DFT results

## Mn3(PO4)2 in P21/c
r2SCAN+U results
effective mass of electrons: 0.47 m0

## KLiPaTe3 in Cmcm
r2SCAN+rVV10 shifted to the HSE06 gap results
real part of the refractive index for E ∥ a at 589 nm: 2.63
index of refraction for b-polarized light (589 nm): 2.39
refractive index n in the crystallographic c direction at λ = 589 nm: 2.56

## PbVTeO6 in P-31c, #163
DFT-r2SCAN results
atomic volume: 14 A^3/atom

## SrCaAg in C2/m, #12
DFT-r2SCAN results
atomic volume: 34 A^3/atom

## CsBe2InF8 in C2/m
DFT-HSE06 results
calculated bandgap: 7.5 eV

## La2Cu2Sn3 in Cmcm
DFT-r2SCAN results
formation enthalpy: -0.6 eV per atom

## Tl2MnSnCl6 in R-3, #148
r2SCAN+U+rVV10 results
shortest Mn–Cl bond length: 2.52 Å
shortest Sn–Cl bond length: 2.80 Å
shortest Tl–Cl bond length: 3.18 Å

## ScCo2 in P6_3/mmc, #194
DFT-r2SCAN results
bare intraband plasma frequency ħω_p: 3.47 eV
minimum Drude plasma frequency over polarization directions: 3.32 eV
lowest bulk plasmon energy: 9.38 eV
plasmonic quality factor −ε_1/ε_2 at 633 nm: 0.12
solar absorptance of an opaque sample: 38 %
visible light transmittance of a 10 nm film: 18 %

## LaCu8Zn4 in I4/mmm, #139
DFT-r2SCAN results
energy width ΔE of the hyperbolic window: 0.00 eV
mean imaginary part of the interband dielectric function from 800 to 2500 nm: 55

## Fe2(SeO4)3 (ferric selenate) in P2_1/c, #14
r2SCAN+U results
Fe 3d orbital occupancy per atom: 5.6
Fe 3d-band center vs. VBM (occupied states): -5.61 eV
Se 4p orbital occupancy per atom: 1.4
Se 4p-band center vs. VBM (occupied states): -5.46 eV
O 2p orbital occupancy per atom: 4.9
O 2p-band center vs. VBM (occupied states): -2.34 eV

## CrSbSe3 (chromium antimony triselenide) in P2_1/m, #11
r2SCAN+rVV10 results
average atomic basin volume of chromium from Bader analysis: 11.3 Å³
average atomic basin volume of antimony from Bader analysis: 22.0 Å³
average atomic basin volume of selenium from Bader analysis: 29.3 Å³

## Mg8InAl2 in Imm2, #44
DFT-r2SCAN results
DOS at the Fermi level: 0.36 per eV per atom